Simulation summary

PBEsol ΔSCF on r2SCAN geometries gives a nearest-neighbor V_S–Ag_Zn pair in zinc blende ZnS (#216) (charge +1, atom: Ag with 3 S at 2.42 Å, part of the defect) (remark: such values missed their lab check, which had only other elements) a ΔEB(Ag 3d) relative to Ag_Zn (q = -1) of 1.21 eV. HSE06 ΔSCF on r2SCAN geometries predicts that a nearest-neighbor In_Cd–Ag_Cd pair in zinc blende cadmium(II) telluride (#216) (charge 0, atom: Ag with 4 Te at 2.78 to 2.82 Å, part of the defect) (remark: such values missed their lab check, which had only other elements) has a ΔEB(Ag 3d) relative to Ag_Cd (q = -1) of 0.32 eV.